Calculated properties

Be2TeSe (I-42d, #122) was studied in r2SCAN+rVV10, where its equilibrium crystal shape (ECS) elongation equals 1, its flatness of the equilibrium crystal shape equals 1, its Wulff area ratio A_{hkl}/A_total for the dominant form equals 67 %, its average surface energy γ_avg of the Wulff particle equals 0.62 J/m2, its formation energy of a 5 nm nanoparticle equals -0.574 eV atom⁻¹ and its sphericity of the equilibrium crystal shape equals 0.905.

Within r2SCAN, Ba2O(OH)2 (C2/m) is found to have an equilibrium crystal shape (ECS) elongation of 1.04, a flatness of the equilibrium crystal shape of 1.2, a Wulff area ratio A_{hkl}/A_total for the dominant form of 28 %, an average surface energy γ_avg of the Wulff particle of 0.42 J/m2, a formation energy of a 5 nm nanoparticle of -2.101 eV atom⁻¹ and a sphericity of the equilibrium crystal shape of 0.91.

In4Au6K (P-6, #174) was studied in r2SCAN+rVV10, where its equilibrium crystal shape (ECS) elongation equals 1.06, its flatness of the equilibrium crystal shape equals 1, its Wulff area ratio A_{hkl}/A_total for the dominant form equals 24 %, its average surface energy γ_avg of the Wulff particle equals 0.844 J/m2, its formation energy of a 5 nm nanoparticle equals -0.121 eV atom⁻¹ and its sphericity of the equilibrium crystal shape equals 0.98.

Within r2SCAN, Ni5Fe4 (I4/mmm, #139) is found to have an equilibrium crystal shape (ECS) elongation of 1, a flatness of the equilibrium crystal shape of 1, a Wulff area ratio A_{hkl}/A_total for the dominant form of 51 %, an average surface energy γ_avg of the Wulff particle of 2.327 J/m2, a formation energy of a 5 nm nanoparticle of 0.125 eV atom⁻¹ and a sphericity of the equilibrium crystal shape of 0.95.

MnSb2S4 (Pnma) was studied in r2SCAN+rVV10, where its equilibrium crystal shape (ECS) elongation equals 1.15, its flatness of the equilibrium crystal shape equals 1.196, its Wulff area ratio A_{hkl}/A_total for the dominant form equals 21 %, its average surface energy γ_avg of the Wulff particle equals 0.47 J/m2, its formation energy of a 5 nm nanoparticle equals -0.459 eV atom⁻¹ and its sphericity of the equilibrium crystal shape equals 0.93.

Pt5RaSi12 (C2/m, #12) was studied in r2SCAN, where its equilibrium crystal shape (ECS) elongation equals 1.05, its flatness of the equilibrium crystal shape equals 1.1, its Wulff area ratio A_{hkl}/A_total for the dominant form equals 18 %, its average surface energy γ_avg of the Wulff particle equals 1.09 J/m2, its formation energy of a 5 nm nanoparticle equals -0.330 eV atom⁻¹ and its sphericity of the equilibrium crystal shape equals 0.95.

Tl2Ba3 (I4/mmm, #139) was studied in rev-vdW-DF2, where its equilibrium crystal shape (ECS) elongation equals 1, its flatness of the equilibrium crystal shape equals 1.59, its Wulff area ratio A_{hkl}/A_total for the dominant form equals 34 %, its average surface energy γ_avg of the Wulff particle equals 0.41 J/m2, its formation energy of a 5 nm nanoparticle equals -0.241 eV atom⁻¹ and its sphericity of the equilibrium crystal shape equals 0.89.

RhGe (Pnma) was studied in r2SCAN, where its equilibrium crystal shape (ECS) elongation equals 1.05, its flatness of the equilibrium crystal shape equals 1.19, its Wulff area ratio A_{hkl}/A_total for the dominant form equals 33 %, its average surface energy γ_avg of the Wulff particle equals 1.518 J/m2, its formation energy of a 5 nm nanoparticle equals -0.375 eV atom⁻¹ and its sphericity of the equilibrium crystal shape equals 0.94.